Simulation summary

Q: What does r2SCAN+rVV10 give for bcc Li (110)/bcc K (110), fit 2?
A: The work of separation is 0.478 J/m², the shortest distance across is 3.43 Å and the contact potential is 0.794 eV.

Task: estimate the r2SCAN+rVV10 result for hexagonal MoS2 (0001)/6H SiC (0001)B.
Answer: work of separation 0.707 J/m², shortest distance across 2.27 Å and interface dipole -0.181 eV

Task: estimate the r2SCAN+rVV10 result for Pm-3m CuAu3(100) on P6/mmm YSi2(10-10), fit 2.
Answer: work of separation 3.09 J/m², shortest distance across 2.29 Å and contact potential 0.342 eV

Task: estimate the r2SCAN+rVV10 result for Fm-3m BaO(100) on P21/c Ba2Bi2O5(100).
Answer: work of separation 0.391 J/m², shortest distance across 2.22 Å and interface dipole -1.04 eV

Task: estimate the r2SCAN+rVV10 result for cubic TaIr3 (100)/tetragonal SnO (001) (remark: this method failed a lab check: work of separation).
Answer: work of separation 2.40 J/m²

Q: What does r2SCAN+rVV10 give for orthorhombic AuSn4 (010)/fcc Cu (111), fit 3?
A: The work of separation is 1.81 J/m², the shortest distance across is 2.54 Å and the contact potential is -0.688 eV.

Task: estimate the r2SCAN+rVV10 result for fluorite-type NiSi2 (111)/rhombohedral InGaZnO4 (11-20) (remark: this method failed a lab check: work of separation).
Answer: work of separation 1.60 J/m²

Task: estimate the r2SCAN+rVV10 result for α-Al (100)/cubic CoSi (100), fit 3.
Answer: work of separation 2.77 J/m², shortest distance across 2.27 Å and contact potential -0.0664 eV

Task: estimate the r2SCAN+rVV10 result for orthorhombic BaI2 (100)/cubic LaAlO3 (100).
Answer: work of separation 0.734 J/m², shortest distance across 2.37 Å and interface dipole 1.18 eV

Task: estimate the r2SCAN+rVV10 result for orthorhombic Cu2SnTe3 (101)/cubic CeO2 (111) (remark: this method failed a lab check: work of separation).
Answer: work of separation 0.671 J/m²

Q: What does r2SCAN+rVV10 give for L12 VRh3 (100)/monoclinic Ni3Sn4 (001)?
A: The work of separation is 3.70 J/m², the shortest distance across is 2.30 Å and the contact potential is 0.544 eV.

Task: estimate the r2SCAN+rVV10 result for tetragonal InGaP2 (001) [zincblende (100)]/chalcopyrite CuBS2 (110).
Answer: work of separation 0.434 J/m², shortest distance across 2.23 Å and interface dipole -0.0289 eV

Q: What does r2SCAN+rVV10 give for hexagonal ZnS (10-10)/tetragonal RbN3 (100)?
A: The work of separation is 0.476 J/m², the shortest distance across is 2.03 Å and the interface dipole is 1.25 eV.

Q: What does r2SCAN+rVV10 give for R-3m SrNiF6(11-20) on Fm-3m CrN(100)?
A: The work of separation is 2.99 J/m², the shortest distance across is 1.83 Å and the interface dipole is 3.59 eV.

Q: What does r2SCAN+rVV10 give for orthorhombic LaAsTe (001)/cubic GaAs (100)?
A: The work of separation is 0.890 J/m², the shortest distance across is 2.69 Å and the interface dipole is -0.594 eV.

Q: What does r2SCAN+rVV10 give for Pd(111) on Nb2O5(110) (B-type pentoxide structure) (remark: this method failed a lab check: a work of adhesion's change between two substrates)?
A: The work of separation is 1.15 J/m², the work of adhesion (at most twice the metal's surface energy) is 1.15 J/m² and the contact angle is 113 degrees.